Simulation summary

* B2PN, atomically thin sheet, +0.8% uniaxial strain along a shortest lattice vector: HSE ionization potential 5.66 eV